First-principles data

Crystal, Symmetry, System, Method, Result
ScMnPd2, P4/mmm, -, LDA, density of electronic states g(E) within roughly 0.2 eV on either side of the Fermi level 0.632 states/eV per atom; ⟨vF⟩ 3.455 10⁵ m/s; degree of spin polarisation around EF -83.37 %; highest spin moment of any atom 3.441 μ_B
Hf3Zr3N2, R32, at 3 GPa, PET-MAD-S 1.6 (machine-learned potential), mean atomic volume 17.2 A^3/atom
Sc5Pb4, C2/m, -, r²SCAN, elastic Debye temperature θD 238.3 K
C7H3F2As, P2_1/m, -, r2SCAN+rVV10, harmonic mean of the directional hole effective masses 3.133 m_0